formula & case & functional & remark & result \\
\hline
otherwise H-covered 4H-SiC(11-20) & reaction SiCl4(g) → SiCl3* + Cl* (dissociative adsorption; SiCl3 goes to the C atom and Cl to the Si atom) at two bonded surface atoms (bare Si and bare C), 1.07 nm² cell & HSE06-D3(BJ)//r2SCAN+rVV10 & not checked against measurements & precursor-state adsorption energy before reaction (negative = bound) -0.65 eV; reaction energy from separated reactants to product -1.96 eV \\
H-covered Si(001)-2×1, with one Ge atom just under the site & reaction GeH4(g) + H* → GeH3* + H2(g) (exchange with a surface group; the molecule's Ge atom gives one of its own H atoms to the leaving group, and takes the surface's) at a surface Si atom, 2.36 nm² cell & rev-vdW-DF2//r2SCAN+rVV10 & not checked against measurements & precursor-state adsorption energy before reaction (negative = bound) -0.19 eV; reaction energy from separated reactants to separated products -0.34 eV; product-complex energy relative to the separated reactants (products adsorbed, not yet desorbed) -0.37 eV; desorption energy of the gas-phase product 0.02 eV \\
Si(111) surface with each topmost Si atom bonded to one Br atom & etch step (*Si)3SiBr + HF(g) → (*Si)3SiF + HBr(g) (HF replacing Br), 1.15 nm² supercell & HSE06-D3(BJ)//r2SCAN+rVV10 with a CCSD(T) cluster correction & not checked against measurements & adsorption energy of the pre-reaction complex (negative if exothermic) -0.15 eV; reaction energy from separated reactants to separated products -0.07 eV; adsorbed product complex energy with respect to the isolated reactants -0.34 eV; desorption energy E_des of the volatile product 0.27 eV \\
HfO₂(001) in the monoclinic phase, hydroxylated with 7.6 bridge-site OH per nm² & etch step *Hf + *OH + HF(g) → *Hf-F + H2O(g) (HF turning OH into H2O), surface unit cell of 1.06 nm² & HSE06-D3(BJ)//r2SCAN+rVV10 & not checked against measurements & adsorption energy of the unreacted molecule (negative = exothermic) -0.64 eV; reaction energy from the separated reactants to the separated products -0.19 eV; reaction energy from the separated reactants to the separated products, at the best site found -0.40 eV; final-state energy before desorption, relative to the separated reactants -0.79 eV \\
amorphous SiO₂ with an areal OH density of 4.1 groups/nm² & reaction O-SiH2(NEt2)* + H2O → O-SiH2(OH)* + HNEt2 (co-reactant's ligand exchange; following O-H* + SiH2(NEt2)2 → O-SiH2(NEt2)* + HNEt2; the grafted Si is bonded to one O of the surface), surface cell area 1.45 nm² & RPBE//r2SCAN+rVV10 & not checked against measurements; one patch of a glass that a learned potential made & precursor-state adsorption energy before reaction (negative = bound) -0.13 eV; reaction energy from separated reactants to separated products -0.82 eV \\
hydroxylated α-Al₂O₃(0001) with 15.3 bridging OH/nm² & reaction O-H* + WF6 → O-WF5* + HF (first ligand exchange), surface cell area 1.37 nm² & rev-vdW-DF2//r2SCAN+rVV10 & not checked against measurements & precursor-state adsorption energy before reaction (negative = bound) -0.64 eV; reaction energy from separated reactants to separated products -0.44 eV; reaction energy at the most stable site found, from separated reactants to separated products -0.48 eV; product-complex energy relative to the separated reactants (products adsorbed, not yet desorbed) -1.12 eV; desorption energy of the gas-phase product 0.68 eV \\
fluorinated (1̄11)-oriented slab of monoclinic ZrO₂ with 18.0 × 10¹⁴ fluorine atoms per cm² & ligand transfer F* + GeCl4 → Cl* + GeFCl3, which hands Cl to a top Zr atom (originally bonded to 5 F and 3 O), surface unit cell of 1.33 nm² & RPBE//r2SCAN+rVV10 & not checked against measurements; the starting site has a lower form; the surface is metastable, as it has a lower form & adsorption energy of the unreacted molecule (negative = exothermic) 0.35 eV; reaction energy from the separated reactants to the separated products 0.65 eV; final-state energy before desorption, relative to the separated reactants 2.00 eV; desorption energy of the volatile product -1.36 eV \\
Ge(111) surface with each topmost Ge atom bonded to one H atom & etch step (*Ge)3GeF + HF(g) → (*Ge)2GeF2 + *GeH (HF breaking the Ge-Ge back bond), 1.25 nm² supercell & HSE06-D3(BJ)//r2SCAN+rVV10 & not checked against measurements & adsorption energy of the pre-reaction complex (negative if exothermic) -0.41 eV; product energy relative to the separated reactants 0.46 eV \\
β-Si3N4(0001) with 6.0 NH2 and 6.0 NH per nm² & etch step (*N)2(*NH)Si(OH) + HCOOH(g) → (*N)(*NH)Si(OCHO)(OH) + *NH (HCOOH breaking the Si-N back bond (to *N)), 1.50 nm² cell & HSE06-D3(BJ)//r2SCAN+rVV10 with a CCSD(T) cluster correction & not checked against measurements & adsorption energy of the pre-reaction complex (negative if exothermic) -0.67 eV; product energy relative to the separated reactants 1.10 eV \\
hydroxylated bixbyite In2O3(111), with 3.4 bridging OH per nm² & reaction O-H* + SiMe3(NMe2) → O-SiMe3* + HNMe2 (first ligand exchange), 1.78 nm² cell & RPBE//r2SCAN+rVV10 & not checked against measurements & precursor-state adsorption energy before reaction (negative = bound) 0.03 eV; reaction energy from separated reactants to separated products 0.04 eV; reaction energy at the most stable site found, from separated reactants to separated products -0.51 eV; product-complex energy relative to the separated reactants (products adsorbed, not yet desorbed) 0.19 eV; desorption energy of the gas-phase product -0.16 eV \\